Calculated properties

1. HfNbNO3 (space group P21), -1.5% biaxial strain in the (001) plane, other dimensions held: r²SCAN average nearest-neighbor distance ⟨dNN⟩ 1.994 Å, distance from niobium to the closest atom in its first coordination shell 1.925 Å, longest center-to-vertex distance in the Nb coordination polyhedron 2.185 Å